Relaxed structures from a DFT study of SiHCl3 adsorbed on Si-terminated CoSi2(111) precovered with 4.0 (Cp) per nm²

They can include metastable forms and reference structures, such as a clean host or a free molecule. Learned potentials proposed many of the starting structures, and made any amorphous part.

A slab (C30Cl3Co48H31Si97), relaxed in rev-vdW-DF2 with the first 72 atoms held:
209
Lattice="13.1029 0 0 -6.5515 11.3475 0 0 0 30" pbc="T T F"
Si 4.368 0 6
Si 10.919 0 6
Si 1.092 1.891 6
Si 7.643 1.891 6
Si -2.184 3.783 6
Si 4.368 3.783 6
Si 1.092 5.674 6
Si 7.643 5.674 6
Si -2.184 7.565 6
Si 4.368 7.565 6
Si -5.46 9.456 6
Si 1.092 9.456 6
Co 2.184 0 6.772
Co 8.735 0 6.772
Co -1.092 1.891 6.772
Co 5.46 1.891 6.772
Co 2.184 3.783 6.772
Co 8.735 3.783 6.772
Co -1.092 5.674 6.772
Co 5.459 5.674 6.772
Co -4.368 7.565 6.772
Co 2.184 7.565 6.772
Co -1.092 9.456 6.772
Co 5.459 9.456 6.772
Si 0 0 7.544
Si 6.551 0 7.544
Si 3.276 1.891 7.544
Si 9.827 1.891 7.544
Si 0 3.783 7.544
Si 6.551 3.783 7.544
Si -3.276 5.674 7.544
Si 3.276 5.674 7.544
Si 0 7.565 7.544
Si 6.551 7.565 7.544
Si -3.276 9.456 7.544
Si 3.276 9.456 7.544
Si 2.184 0 9.088
Si 8.735 0 9.088
Si -1.092 1.891 9.088
Si 5.46 1.891 9.088
Si 2.184 3.783 9.088
Si 8.735 3.783 9.088
Si -1.092 5.674 9.088
Si 5.459 5.674 9.088
Si -4.368 7.565 9.088
Si 2.184 7.565 9.088
Si -1.092 9.456 9.088
Si 5.459 9.456 9.088
Co 0 0 9.861
Co 6.551 0 9.861
Co 3.276 1.891 9.861
Co 9.827 1.891 9.861
Co 0 3.783 9.861
Co 6.551 3.783 9.861
Co -3.276 5.674 9.861
Co 3.276 5.674 9.861
Co 0 7.565 9.861
Co 6.551 7.565 9.861
Co -3.276 9.456 9.861
Co 3.276 9.456 9.861
Si 4.368 0 10.633
Si 10.919 0 10.633
Si 1.092 1.891 10.633
Si 7.643 1.891 10.633
Si -2.184 3.783 10.633
Si 4.368 3.783 10.633
Si 1.092 5.674 10.633
Si 7.643 5.674 10.633
Si -2.184 7.565 10.633
Si 4.368 7.565 10.633
Si -5.46 9.456 10.633
Si 1.092 9.456 10.633
Si 6.552 0.007 12.179
Si 3.272 1.87 12.181
Si 9.847 1.896 12.169
Si 0.001 3.768 12.167
Si 6.548 3.81 12.168
Si -3.259 5.682 12.18
Si 3.28 5.678 12.18
Si 6.555 7.549 12.171
Si -0.006 7.587 12.168
Si -3.259 9.448 12.184
Si 3.273 9.468 12.179
Si 6.548 11.345 12.175
Co 7.652 1.921 12.896
Co -2.163 3.769 12.943
Co 4.37 3.78 12.941
Co 1.074 5.686 12.895
Co 4.368 7.566 12.944
Co -5.457 9.454 12.917
Co 10.931 0.022 12.995
Co 1.072 1.883 12.99
Co 7.656 5.674 12.976
Co -2.158 7.582 13
Co 1.064 9.467 12.986
Co -2.164 11.324 12.982
Si 8.73 0.022 13.63
Si 2.183 3.791 13.623
Si 5.46 1.899 13.659
Si 8.742 3.797 13.699
Si -1.087 5.682 13.708
Si 5.463 5.673 13.719
Si -4.36 7.564 13.662
Si 2.184 7.577 13.661
Si 5.468 9.447 13.663
Si -4.366 11.329 13.668
Si -1.079 1.879 13.805
Si -1.085 9.457 13.831
Si 7.614 1.91 15.155
Si -2.181 3.785 15.181
Si 1.109 5.699 15.153
Si 7.634 9.441 15.239
Si 1.114 1.803 15.328
Si 4.383 3.766 15.283
Si 7.605 5.625 15.325
Si -2.088 7.546 15.336
Si 4.38 7.545 15.292
Si 1.087 9.432 15.333
Si -2.165 11.329 15.315
Si 4.46 11.292 15.333
Co 8.761 0.013 15.881
Co 5.465 1.891 15.945
Co 2.172 3.772 15.881
Co -4.324 7.542 15.924
Co 2.185 7.548 15.935
Co 5.491 9.392 15.927
Co -4.338 11.301 15.937
Co 8.763 3.725 16.029
Co -1.043 5.614 16.052
Co 5.402 5.652 16.072
Co -1.073 1.871 16.266
Co -1.058 9.466 16.307
Si 9.789 1.851 16.45
Si 0.068 3.792 16.457
Si 6.644 0.114 16.58
Si 3.199 5.66 16.567
Si -3.324 9.418 16.607
Si 6.576 3.739 16.745
Si 9.807 5.702 16.689
Si 6.629 7.549 16.738
Si 3.287 1.926 16.8
Si 0.09 7.471 16.809
Si 3.291 9.471 16.772
Si -6.481 11.238 16.891
C 9.776 3.229 18.008
C -1.169 4.511 17.999
C 10.974 2.235 18.065
C -0.865 2.982 18.062
C 10.396 4.64 18.192
C 5.354 5.647 18.156
C -0.562 9.335 18.289
C -2.029 9.442 18.385
H 1.793 9.239 18.492
C 6.156 4.405 18.556
C 6.2 6.858 18.553
H 7.846 8.994 18.612
H 10.878 1.381 18.744
H 9.006 2.975 18.746
H -0.575 5.055 18.742
H 4.364 5.644 18.654
C -0.186 7.94 18.741
C 2.829 9.529 18.713
H 0.048 10.165 18.666
H -2.459 10.406 18.675
H 2.226 1.231 18.819
C 3.051 1.971 18.766
H -0.087 2.651 18.76
H 5.508 10.3 18.831
C 6.491 10.802 18.862
H 5.574 3.603 19.027
H 1.809 3.873 19.016
H 5.659 7.679 19.043
H 8.957 0.372 19.136
C -2.471 8.231 19.099
H 10.152 5.033 19.195
C -5.498 9.877 19.2
C 7.308 6.288 19.348
C -1.42 7.405 19.325
H 0.741 7.801 19.309
C 2.618 3.252 19.393
C 7.272 4.935 19.365
H 3.559 7.484 19.378
H -3.501 8.036 19.381
H 4.775 0.638 19.472
C 2.875 10.798 19.478
C 4.179 1.532 19.633
C 3.488 8.547 19.603
C 0.008 0.473 19.945
H 7.967 4.306 19.922
H -1.479 6.461 19.861
H 8.034 6.898 19.886
H -0.723 1.258 20.113
C -4.842 10.333 20.305
C 3.382 3.502 20.492
C 4.353 2.43 20.643
C 3.919 9.185 20.73
C 3.526 10.58 20.658
C 1.048 0.185 20.777
H -3.968 9.883 20.773
H -0.153 10.838 20.752
H 3.294 4.364 21.154
H 5.105 2.375 21.431
H 3.721 11.32 21.435
H 4.457 8.73 21.562
H 1.343 0.756 21.658
Si -0.126 10.472 22.18
Cl 0.722 8.629 22.411
Cl -2.036 10.429 22.916
Cl 7.499 0.528 23.215

A slab (C30Cl3Co48H31Si97), relaxed in rev-vdW-DF2 with the first 72 atoms held:
209
Lattice="13.1029 0 0 -6.5515 11.3475 0 0 0 30" pbc="T T F"
Si 4.368 0 6
Si 10.919 0 6
Si 1.092 1.891 6
Si 7.643 1.891 6
Si -2.184 3.783 6
Si 4.368 3.783 6
Si 1.092 5.674 6
Si 7.643 5.674 6
Si -2.184 7.565 6
Si 4.368 7.565 6
Si -5.46 9.456 6
Si 1.092 9.456 6
Co 2.184 0 6.772
Co 8.735 0 6.772
Co -1.092 1.891 6.772
Co 5.46 1.891 6.772
Co 2.184 3.783 6.772
Co 8.735 3.783 6.772
Co -1.092 5.674 6.772
Co 5.459 5.674 6.772
Co -4.368 7.565 6.772
Co 2.184 7.565 6.772
Co -1.092 9.456 6.772
Co 5.459 9.456 6.772
Si 0 0 7.544
Si 6.551 0 7.544
Si 3.276 1.891 7.544
Si 9.827 1.891 7.544
Si 0 3.783 7.544
Si 6.551 3.783 7.544
Si -3.276 5.674 7.544
Si 3.276 5.674 7.544
Si 0 7.565 7.544
Si 6.551 7.565 7.544
Si -3.276 9.456 7.544
Si 3.276 9.456 7.544
Si 2.184 0 9.088
Si 8.735 0 9.088
Si -1.092 1.891 9.088
Si 5.46 1.891 9.088
Si 2.184 3.783 9.088
Si 8.735 3.783 9.088
Si -1.092 5.674 9.088
Si 5.459 5.674 9.088
Si -4.368 7.565 9.088
Si 2.184 7.565 9.088
Si -1.092 9.456 9.088
Si 5.459 9.456 9.088
Co 0 0 9.861
Co 6.551 0 9.861
Co 3.276 1.891 9.861
Co 9.827 1.891 9.861
Co 0 3.783 9.861
Co 6.551 3.783 9.861
Co -3.276 5.674 9.861
Co 3.276 5.674 9.861
Co 0 7.565 9.861
Co 6.551 7.565 9.861
Co -3.276 9.456 9.861
Co 3.276 9.456 9.861
Si 4.368 0 10.633
Si 10.919 0 10.633
Si 1.092 1.891 10.633
Si 7.643 1.891 10.633
Si -2.184 3.783 10.633
Si 4.368 3.783 10.633
Si 1.092 5.674 10.633
Si 7.643 5.674 10.633
Si -2.184 7.565 10.633
Si 4.368 7.565 10.633
Si -5.46 9.456 10.633
Si 1.092 9.456 10.633
Si 6.551 0.006 12.178
Si 3.272 1.87 12.181
Si 9.848 1.897 12.169
Si 0.002 3.768 12.167
Si 6.549 3.81 12.168
Si -3.257 5.681 12.18
Si 3.28 5.677 12.18
Si 6.555 7.549 12.171
Si -0.005 7.586 12.168
Si -3.257 9.448 12.184
Si 3.273 9.467 12.179
Si 6.548 11.345 12.175
Co 7.653 1.921 12.895
Co -2.161 3.769 12.944
Co 4.37 3.779 12.941
Co 1.075 5.685 12.896
Co 4.368 7.566 12.945
Co -5.457 9.454 12.916
Co 10.931 0.022 12.997
Co 1.072 1.883 12.989
Co 7.657 5.674 12.975
Co -2.156 7.582 13.003
Co 1.063 9.466 12.987
Co -2.164 11.324 12.981
Si 8.729 0.022 13.627
Si 2.184 3.789 13.627
Si 5.462 1.899 13.66
Si 8.744 3.797 13.698
Si -1.086 5.681 13.71
Si 5.464 5.672 13.718
Si -4.36 7.564 13.657
Si 2.184 7.576 13.661
Si 5.468 9.446 13.661
Si -4.366 11.329 13.667
Si -1.078 1.879 13.806
Si -1.085 9.458 13.832
Si 7.615 1.908 15.154
Si -2.175 3.784 15.181
Si 1.111 5.694 15.154
Si 7.632 9.44 15.238
Si 1.114 1.804 15.327
Si 4.384 3.763 15.283
Si 7.604 5.622 15.324
Si -2.083 7.547 15.339
Si 4.378 7.54 15.292
Si 1.086 9.431 15.335
Si -2.166 11.334 15.315
Si 4.462 11.292 15.335
Co 8.763 0.012 15.877
Co 5.47 1.89 15.946
Co 2.175 3.767 15.888
Co -4.324 7.539 15.918
Co 2.182 7.545 15.935
Co 5.49 9.388 15.924
Co -4.341 11.301 15.936
Co 8.766 3.723 16.025
Co -1.037 5.615 16.055
Co 5.401 5.649 16.071
Co -1.071 1.87 16.271
Co -1.059 9.474 16.312
Si 9.79 1.85 16.45
Si 0.073 3.791 16.468
Si 6.647 0.112 16.584
Si 3.199 5.658 16.569
Si -3.324 9.418 16.594
Si 6.582 3.739 16.745
Si 9.811 5.699 16.678
Si 6.628 7.546 16.738
Si 3.292 1.919 16.806
Si 0.09 7.476 16.816
Si 3.289 9.467 16.767
Si -6.482 11.232 16.89
C 9.777 3.23 18.007
C -1.163 4.505 18.008
C 10.971 2.233 18.068
C -0.865 2.975 18.069
C 10.4 4.641 18.183
C 5.358 5.641 18.153
C -0.593 9.357 18.306
C -2.063 9.44 18.372
H 1.77 9.272 18.463
C 6.171 4.404 18.555
C 6.192 6.859 18.554
H 7.862 8.992 18.607
H 10.869 1.379 18.744
H 9.008 2.981 18.747
H 4.369 5.629 18.653
C -0.209 7.959 18.744
C 2.813 9.527 18.698
H -0.007 10.189 18.72
H -2.51 10.395 18.665
H 2.216 1.253 18.832
C 3.069 1.96 18.78
H -0.087 2.635 18.763
H -0.571 5.05 18.753
H 5.5 10.26 18.815
C 6.477 10.773 18.862
H 5.594 3.6 19.028
H 1.914 3.916 19.004
H 5.638 7.675 19.039
H 8.975 0.373 19.136
C -2.503 8.216 19.064
H 10.15 5.04 19.18
C -5.5 9.866 19.201
C -1.446 7.401 19.298
H 0.712 7.824 19.323
H -3.534 8.002 19.323
C 2.694 3.264 19.394
C 7.278 4.945 19.369
C 7.298 6.298 19.358
H 3.487 7.459 19.358
H 4.742 0.564 19.504
C 2.873 10.788 19.476
C 4.185 1.486 19.645
C 3.425 8.52 19.595
H -1.504 6.45 19.82
H 7.978 4.322 19.929
H 8.011 6.912 19.907
C -0.033 0.438 19.95
H 12.315 1.199 20.117
C -4.858 10.326 20.313
C 3.481 3.5 20.481
C 4.406 2.391 20.639
C 3.836 9.136 20.742
C 3.48 10.543 20.672
C 1.007 0.161 20.789
H -3.978 9.887 20.783
H 0.448 3.023 21.013
H 3.444 4.381 21.123
H 5.163 2.312 21.419
H 3.667 11.271 21.462
H 4.341 8.661 21.583
H 1.284 0.722 21.682
Cl 0.746 5.822 21.689
Cl -2.114 4.093 21.831
Si -0.068 3.97 22.013
Cl 0.408 3.334 23.895

A slab (C30Cl3Co48H31Si97), relaxed in rev-vdW-DF2 with the first 72 atoms held:
209
Lattice="13.1029 0 0 -6.5515 11.3475 0 0 0 30" pbc="T T F"
Si 4.368 0 6
Si 10.919 0 6
Si 1.092 1.891 6
Si 7.643 1.891 6
Si -2.184 3.783 6
Si 4.368 3.783 6
Si 1.092 5.674 6
Si 7.643 5.674 6
Si -2.184 7.565 6
Si 4.368 7.565 6
Si -5.46 9.456 6
Si 1.092 9.456 6
Co 2.184 0 6.772
Co 8.735 0 6.772
Co -1.092 1.891 6.772
Co 5.46 1.891 6.772
Co 2.184 3.783 6.772
Co 8.735 3.783 6.772
Co -1.092 5.674 6.772
Co 5.459 5.674 6.772
Co -4.368 7.565 6.772
Co 2.184 7.565 6.772
Co -1.092 9.456 6.772
Co 5.459 9.456 6.772
Si 0 0 7.544
Si 6.551 0 7.544
Si 3.276 1.891 7.544
Si 9.827 1.891 7.544
Si 0 3.783 7.544
Si 6.551 3.783 7.544
Si -3.276 5.674 7.544
Si 3.276 5.674 7.544
Si 0 7.565 7.544
Si 6.551 7.565 7.544
Si -3.276 9.456 7.544
Si 3.276 9.456 7.544
Si 2.184 0 9.088
Si 8.735 0 9.088
Si -1.092 1.891 9.088
Si 5.46 1.891 9.088
Si 2.184 3.783 9.088
Si 8.735 3.783 9.088
Si -1.092 5.674 9.088
Si 5.459 5.674 9.088
Si -4.368 7.565 9.088
Si 2.184 7.565 9.088
Si -1.092 9.456 9.088
Si 5.459 9.456 9.088
Co 0 0 9.861
Co 6.551 0 9.861
Co 3.276 1.891 9.861
Co 9.827 1.891 9.861
Co 0 3.783 9.861
Co 6.551 3.783 9.861
Co -3.276 5.674 9.861
Co 3.276 5.674 9.861
Co 0 7.565 9.861
Co 6.551 7.565 9.861
Co -3.276 9.456 9.861
Co 3.276 9.456 9.861
Si 4.368 0 10.633
Si 10.919 0 10.633
Si 1.092 1.891 10.633
Si 7.643 1.891 10.633
Si -2.184 3.783 10.633
Si 4.368 3.783 10.633
Si 1.092 5.674 10.633
Si 7.643 5.674 10.633
Si -2.184 7.565 10.633
Si 4.368 7.565 10.633
Si -5.46 9.456 10.633
Si 1.092 9.456 10.633
Si 6.551 0.007 12.178
Si 3.272 1.871 12.181
Si 9.848 1.897 12.169
Si 0.002 3.768 12.167
Si 6.549 3.81 12.168
Si -3.257 5.682 12.18
Si 3.281 5.677 12.18
Si 6.555 7.549 12.171
Si -0.005 7.586 12.168
Si -3.257 9.448 12.184
Si 3.273 9.468 12.179
Si 6.548 11.346 12.175
Co 7.653 1.921 12.895
Co -2.16 3.769 12.944
Co 4.37 3.779 12.941
Co 1.074 5.685 12.895
Co 4.368 7.567 12.945
Co -5.457 9.454 12.917
Co 10.931 0.022 12.997
Co 1.072 1.884 12.989
Co 7.657 5.674 12.976
Co -2.156 7.582 13.003
Co 1.064 9.466 12.987
Co -2.164 11.325 12.981
Si 8.729 0.022 13.627
Si 2.184 3.79 13.627
Si 5.462 1.899 13.659
Si 8.744 3.797 13.698
Si -1.085 5.682 13.711
Si 5.464 5.672 13.719
Si -4.36 7.564 13.657
Si 2.184 7.577 13.661
Si 5.468 9.447 13.661
Si -4.366 11.329 13.667
Si -1.078 1.879 13.806
Si -1.085 9.459 13.832
Si 7.616 1.909 15.154
Si -2.174 3.785 15.182
Si 1.112 5.695 15.154
Si 7.632 9.441 15.238
Si 1.114 1.805 15.326
Si 4.385 3.764 15.283
Si 7.604 5.623 15.325
Si -2.083 7.548 15.339
Si 4.379 7.541 15.293
Si 1.087 9.432 15.335
Si -2.166 11.335 15.314
Si 4.463 11.293 15.335
Co 8.764 0.013 15.877
Co 5.471 1.891 15.945
Co 2.176 3.768 15.888
Co -4.323 7.54 15.918
Co 2.183 7.546 15.935
Co 5.491 9.389 15.925
Co -4.341 11.302 15.936
Co 8.767 3.724 16.025
Co -1.036 5.616 16.056
Co 5.402 5.65 16.071
Co -1.071 1.871 16.271
Co -1.059 9.476 16.311
Si 9.791 1.851 16.45
Si 0.074 3.792 16.468
Si 6.647 0.112 16.583
Si 3.2 5.659 16.569
Si -3.324 9.419 16.595
Si 6.582 3.74 16.745
Si -3.291 5.7 16.679
Si 6.629 7.548 16.739
Si 3.294 1.92 16.806
Si 0.09 7.477 16.816
Si 3.29 9.468 16.767
Si -6.482 11.234 16.892
C 9.777 3.231 18.008
C -1.163 4.507 18.008
C 10.972 2.234 18.068
C -0.864 2.977 18.068
C 10.4 4.642 18.183
C 5.359 5.642 18.153
C -0.593 9.36 18.305
C -2.064 9.442 18.371
H 1.77 9.274 18.462
C 6.172 4.405 18.555
C 6.193 6.86 18.555
H 7.859 8.997 18.612
H 10.871 1.38 18.744
H 9.008 2.982 18.748
H 4.37 5.631 18.653
C -0.209 7.962 18.743
C 2.813 9.527 18.698
H -0.009 10.192 18.72
H -2.512 10.397 18.664
H 2.218 1.257 18.833
C 3.074 1.962 18.779
H -0.086 2.637 18.762
H -0.571 5.052 18.752
H 5.499 10.268 18.82
C 6.477 10.78 18.865
H 5.595 3.601 19.027
H 1.924 3.922 19.004
H 5.638 7.676 19.041
H 8.977 0.373 19.138
C -2.503 8.218 19.065
H 10.15 5.041 19.18
C -5.501 9.872 19.204
C -1.446 7.404 19.298
H 0.711 7.827 19.323
H -3.534 8.004 19.325
C 2.702 3.267 19.394
C 7.279 4.946 19.369
C 7.298 6.299 19.359
H 3.483 7.457 19.355
H 4.744 0.561 19.502
C 2.873 10.787 19.477
C 4.188 1.484 19.644
C 3.423 8.518 19.595
H -1.504 6.453 19.821
H 7.978 4.323 19.93
H 8.012 6.913 19.91
C -0.03 0.446 19.951
H 12.318 1.208 20.118
C -4.856 10.334 20.314
C 3.489 3.5 20.482
C 4.411 2.388 20.639
C 3.832 9.132 20.743
C 3.478 10.539 20.675
C 1.01 0.171 20.789
H -3.975 9.897 20.783
H 0.444 3.068 20.992
H 3.455 4.38 21.125
H 5.168 2.307 21.419
H 3.664 11.265 21.466
H 4.335 8.655 21.584
H 1.289 0.735 21.68
Cl 0.803 5.864 21.666
Cl -2.081 4.182 21.86
Si -0.035 4.024 22.002
Cl 0.465 3.375 23.873
